When the gas-phase reaction AlH3 → AlH2 + H is calculated with a collision-limit estimate on CCSD(T)//PBE0-D3(BJ) (remark: not checked against measurements), the upper limit of log10 k∞ (k∞ in s⁻¹) at 200 °C is -22.2, the upper limit of log10 k∞ (k∞ in s⁻¹) at 300 °C is -15.4 and the upper limit of log10 k∞ (k∞ in s⁻¹) at 400 °C is -10.5.
We ran r2SCAN+rVV10 on NaCl-type GaN with Zr on 6.25% of cation sites, compensated by 2.08% cation-site vacancies (stress-free, one quasi-random Ga44Zr3N48 cell) and found that its CN_eff(Ga) is 5.9, its mean bond length around Ga is 2.109 Å, its CN_eff(Zr) is 5.8, its mean bond length around Zr is 2.179 Å, its CN_eff(N) is 5.8 and its mean bond length around N is 2.113 Å.
When polar orthorhombic (Pca21) HfO2 with In on 12.5% of the cation sites and Ta on 12.5% of the cation sites (stress-free, one quasi-random Hf24In4Ta4O64 cell, uniform polarization reversal through the tetragonal structure) is calculated with r2SCAN+rVV10 (remark: this method missed its lab check; the tetragonal structure is no minimum here, so the path may pass by others; real films switch at far lower fields), the forward intrinsic coercive field (maximum-slope estimate from the switching path) is 15.5 MV/cm and the intrinsic coercive field from max. dE/dP along the path, backward switching is 15.7 MV/cm.
When a t-HfO2 (112) slab in vacuum (P42/nmc, 8 cation layers) (indexed on a 3.6 × 3.6 × 5.2 Å cell, with 1 × (3 O replaced by 2 N) on each face per 36 Å² cell) is calculated with r2SCAN on r2SCAN+rVV10 geometries (remark: not checked against measurements), the E_rel of the parent crystal (reference: bulk monoclinic P21/c) is 147.5 meV per cation.
When the complex formed by an Al dopant on a Ga site and a missing Ga atom in InGaZnO4 in P2/m, no. 10 (Ga and Zn ordered in rows, charge -3, atom: O with 1 Al at 1.73 Å and 2 Zn at 1.88 to 2.01 Å, 1.7 Å from the defect) is calculated with HSE06 ΔSCF on r2SCAN geometries (remark: such values missed their lab check), the O 1s core-level shift relative to the same site in the perfect crystal is -2.30 eV and the O 1s XPS chemical shift vs. the mean of all oxygen sites in the defect-free crystal is -2.03 eV.
When the reaction C2H6* → 2 CH3* on Mo/N-terminated β-Mo2N(001) is calculated with harmonic transition-state theory on RPBE//rev-vdW-DF2 (remark: the reactant is unbound in this method, so this means little), the log10 k_fwd (s⁻¹) at 200 °C is -14.6, the log10 k_fwd (s⁻¹) at 300 °C is -9.9 and the log10 k_fwd (s⁻¹) at 400 °C is -6.7.
When the etch step HCl(g) → Cl (on 1 Ru) + H (on 1 O) (HCl splitting its H-Cl bond, starting over Ru and O) on Ru(0001), with a quarter layer of O in hcp hollows (2×2) (1.01 nm² cell) is calculated with RPBE//r2SCAN+rVV10 (remark: not checked against measurements), the reactant adsorption energy before reaction (negative means binding) is -0.02 eV and the reaction energy relative to the separated reactants is -0.38 eV.
We ran HSE06 hybrid DFT on Si on N's site in wurtzite GaN in P63mc and found that its shortest Si–Ga separation, defect charge 0 is 2.21 Å, its distance of the Si atom from the lattice site, charge 0 is 0.08 Å, its shortest Si–Ga separation, defect charge -1 is 2.17 Å and its distance of the Si atom from the lattice site, charge -1 is 0.05 Å.